Computed values

According to r2SCAN+rVV10, O-substituted β-Si3N4(10-10) (initially bare, 2 N → 3 O per site, 0.8 sites/nm²) (1.32 nm² surface cell) (remark: a rebuilt layer, which a real surface needn't reach) has a highest occupied level of the slab's upper half (relative to vacuum) of -5.55 eV and a lowest unoccupied level of the slab's upper half (relative to vacuum) of -3.27 eV. According to r2SCAN+rVV10, AlN(0001), with NH2 on three in four of the top Al atoms and NH3 on the rest, after adsorbing 6.0 HF per nm² (1.00 nm² cell) (remark: the polar slab has an unscreened field) has a highest occupied level of the slab's upper half (relative to vacuum) of -5.09 eV and a lowest unoccupied level of the slab's upper half (relative to vacuum) of -0.77 eV. At the HSE06//r2SCAN+rVV10 level, the HfO2 (001) facet (monoclinic, aminated, bridging NH2 density 3.8 nm⁻², bridging OH density 3.8 nm⁻²) after an areal HCl uptake of 5.7 nm⁻² (1.05 nm² surface cell) (remark: a rebuilt layer, which a real surface needn't reach; the starting surface has a lower form) shows a highest occupied level of the slab's upper half (relative to vacuum) of -6.80 eV and a lowest unoccupied level of the slab's upper half (relative to vacuum) of -2.29 eV. At the HSE06//r2SCAN+rVV10 level, a rearranged model of OH-containing a-SiO2 with HF adsorbed at an areal density of 1.4 nm⁻² (1.45 nm² surface cell) (remark: a rebuilt layer, which a real surface needn't reach; one patch of a glass that a learned potential made) shows a highest occupied level of the slab's upper half (relative to vacuum) of -9.12 eV and a lowest unoccupied level of the slab's upper half (relative to vacuum) of -1.62 eV. At the HSE06//r2SCAN+rVV10 level, the fluorinated MgO(111) surface (13.1 bridging F/nm²) after substitution of 1.1 O/nm² with 2 F per O (0.92 nm² surface cell) (remark: a rebuilt layer, which a real surface needn't reach) shows a highest occupied level of the slab's upper half (relative to vacuum) of -9.64 eV and a lowest unoccupied level of the slab's upper half (relative to vacuum) of -3.10 eV. At the HSE06//r2SCAN+rVV10 level, HBr/m-ZrO2(-111) at a coverage of 6.8 HBr per nm², starting from the clean surface (1.33 nm² surface cell) (remark: a rebuilt layer, which a real surface needn't reach) shows a highest occupied level of the slab's upper half (relative to vacuum) of -7.73 eV and a lowest unoccupied level of the slab's upper half (relative to vacuum) of -4.23 eV. According to HSE06//r2SCAN+rVV10, fluorinated rutile SnO2(110), with 4.7 terminal F and 4.7 bridging F per nm², after adsorbing 0.8 HF per nm² (1.29 nm² cell) (remark: sensitive to the slab's thickness) has a highest occupied level of the slab's upper half (relative to vacuum) of -10.95 eV and a lowest unoccupied level of the slab's upper half (relative to vacuum) of -7.66 eV. At the r2SCAN+rVV10 level, hydroxylated β-Ga2O3(010) (5.8 terminal and 5.8 bridging OH/nm²) after adsorption of 0.7 HF/nm² (1.37 nm² surface cell) shows a highest occupied level of the slab's upper half (relative to vacuum) of -7.16 eV and a lowest unoccupied level of the slab's upper half (relative to vacuum) of -3.66 eV. According to r2SCAN+rVV10, initially bare amorphous InGaZnO4, after adsorbing 1.7 HF per nm² (1.16 nm² cell) (remark: a rebuilt layer, which a real surface needn't reach; one patch of a glass that a learned potential made) has a highest occupied level of the slab's upper half (relative to vacuum) of -6.74 eV and a lowest unoccupied level of the slab's upper half (relative to vacuum) of -4.78 eV. At the HSE06//r2SCAN+rVV10 level, a rearranged form of amorphous Al2O3 with OH (1.11 nm² cell) (remark: one patch of a glass that a learned potential made) shows a highest occupied level of the slab's upper half (relative to vacuum) of -6.72 eV and a lowest unoccupied level of the slab's upper half (relative to vacuum) of -1.47 eV. According to HSE06//r2SCAN+rVV10, Si(100) 2×1 with both atoms of every dimer bearing one H, after 0.8 HF per nm² have adsorbed (1.18 nm² surface cell) (remark: a rebuilt layer, which a real surface needn't reach; r2SCAN+rVV10 missed its lab check on level shifts) has a highest occupied level of the slab's upper half (relative to vacuum) of -5.63 eV and a lowest unoccupied level of the slab's upper half (relative to vacuum) of -3.74 eV. According to r2SCAN+rVV10, GaN(0001), with OH on three in four of the top Ga atoms and H2O on the rest, after replacing 5.7 OH per nm² by Cl (1.05 nm² cell) (remark: a rebuilt layer, which a real surface needn't reach; the polar slab has an unscreened field; the starting surface has a lower form) has a highest occupied level of the slab's upper half (relative to vacuum) of -7.09 eV and a lowest unoccupied level of the slab's upper half (relative to vacuum) of -3.87 eV.